Calculated properties

hydroxylated anatase TiO2(001) slab with 4.7 terminally bound OH per nm² of surface, O atom (bonded to H and C; accepting an H bond from O, donating 2 H bonds to O) of intact adsorbed acetylacetone (enol), surface coverage 0.78 nm⁻² by PBEsol ΔSCF on r2SCAN+rVV10 geometries (remark: the real surface's full reconstruction is left out) -> core-level O 1s binding energy (from the vacuum level of the adsorbate-free surface, calibrated to one measured line) 538.98 eV, core-level O 1s binding-energy shift (relative to the substrate's own line) 3.29 eV
In-Ga-O in the amorphous phase (In:Ga at. ratio 1:5), O atom (neighbours Ga at 1.82 Å (which has 3 O), Ga at 1.88 Å (4 O), Ga at 2.00 Å (5 O); 1.69 Å from the defect) at an O vacancy holding one H (charge 0; as H on metal; the missing O was bonded to 3 Ga; nearest metals Ga at 1.9 Å, Ga at 1.9 Å, Ga at 2.5 Å, Ga at 3.3 Å and Ga at 3.5 Å) by HSE06 on r2SCAN geometries (remark: a learned potential made the glass; this form is never the stable one in HSE06) -> net s spin on the atom (in its PAW sphere) 0.008 electrons, net p spin on the atom (in its PAW sphere) 0.075 electrons
H adsorbed on Si-terminated ZrSi2(021), axes c < a < b, the most weakly bound atom of an adsorbed layer of 9.8 H atoms/nm² (6 per cell), with the others left on the surface, most stable site by rev-vdW-DF2 -> vibrational frequency of H in the fixed host (lowest of three modes) 463 cm⁻¹, vibrational frequency of H in the fixed host (middle of three modes) 606 cm⁻¹, vibrational frequency of H in the fixed host (highest of three modes) 1993 cm⁻¹
wurtzite AlN (P63mc), Sc on Al's site next to interstitial N, charge +2, spin 1/2, about Cs symmetry, nucleus: Al with 4 N at 1.83 to 1.93 Å, 1.93 Å from the atom with the most spin, mean of 2 alike by DD-PBE0 on HSE06 geometries -> quadrupole coupling eQVzz/h of ²⁷Al 19.2 MHz, net spin on the atom (in its Voronoi cell) 0.029 electrons
As2Se3 (amorphous), reaction As-Se + H2 → As-H + H-Se of one molecule with one As-Se bond, one site chosen for a low-lying TS, d(As–Se) = 2.67 Å, ∠As–Se–As = 108°, 3 Se on the attacked As, 2 As on the leaving Se by rev-vdW-DF2 on r2SCAN+rVV10 geometries (remark: the same calculation in r2SCAN+rVV10 missed its lab check on reaction energies; a learned potential made the glass) -> reaction energy (from the free gas and the empty glass, negative if favourable) 0.81 eV
m-hafnium oxide, Nb–N defect pair (Nb_Hf–N_i), charge +1, spin 1/2, about C1 symmetry, nucleus: O with 1 Nb at 1.98 Å and 2 Hf at 2.10 to 2.14 Å, 2.9 Å from the atom with the most spin by HSE06 hybrid DFT (remark: this charge is never the stable one) -> isotropic ¹⁷O hyperfine coupling a -3.89 MHz, axial ¹⁷O hyperfine coupling b (A∥ = a + 2b) -2.56 MHz, net spin on the atom (in its Voronoi cell) 0.010 electrons, net s spin on the atom (in its PAW sphere) 0.001 electrons, net p spin on the atom (in its PAW sphere) 0.009 electrons
Ru(CH2CHCHCH2)(CO)3* → Ru(CO)3* + CH2CHCHCH2* on Ru(0001) with 1.9 CH2CHCHCH2/nm² preadsorbed, cell cross-section 1.59 nm^2 by harmonic transition-state theory on r2SCAN+rVV10//rev-vdW-DF2 (remark: the same calculation in rev-vdW-DF2 missed its lab check on clean surfaces' barriers; may be too fast, as any rise to the separated fragments isn't counted) -> log10 of the reaction probability per collision from the gas (300 °C, if the layer doesn't block it) 0.0
single layer Si2SSe of SnS type (upper: Si and S, lower: Si and Se), polar distortion along zigzag, clamped to the polar-phase lattice constants by DFT (PBEsol) (remark: not checked against measurements; the gap closes away from the polar form, so it's sensitive to the k-mesh; the gap closes, so it's sensitive to the k-mesh) -> energy relative to the polar form 405.51 meV per 4-atom cell
near-interface Ge dangling-bond defect backed by one Ge and two Si at SiO2 on relaxed Si0.75Ge0.25(001), 1.4 Å into the Si0.75Ge0.25 from interface 1, total charge +1, reaction: Ge-H + H in a bond of the channel → bare Ge + H2 by HSE06 hybrid DFT (remark: one path at one site in one model; the reactants have a lower arrangement; this method missed its lab check) -> forward barrier 0.77 eV, reaction energy (final less initial state) -0.05 eV
clean 2×1-reconstructed Si(001) surface, band of the antisymmetric P-H stretch of PH2 bonded to Ge (one mode per cell) at the reacting site after the step PH3(g) → PH2* + H* (at the two atoms of one dimer (bare Ge and bare Ge)), supercell cross-section 2.4 nm² by r2SCAN+rVV10 (remark: not checked against measurements; the product may have lower forms) -> infrared intensity (per cell, field normal to the surface) 2.4 km/mol
cleavage of the Si–O bond by H3PO4 in water for the Si(OSiH3)(OH)2-OSiH3 cluster model of SiO2, no extra explicit waters, [etchant] = 1 mol/L, by an associative mechanism by B3LYP-D4/C-PCM (remark: this method missed its lab check) -> Gibbs energy rise at 25 °C (between the two points that set ωB97M-V's barrier) 83.8 kJ/mol
O vacancy near the interface of HfO2/SiO2 on Si(001) (model 2), d = 2.8 Å into a-SiO2 from the second SiO2–HfO2 interface (#3), 2 Si nearest neighbours by r2SCAN meta-GGA (remark: one site in one model; a metastable level in HSE06; the carrier is trapped on other atoms nearby; its rebonding leaves an atom further out short of a bond; the defect moves or rebonds away from this site; not converged with the cell's size; the same calculation in HSE06 missed its lab check) -> transition level above valence band of Si (+2/+1) 0.37 eV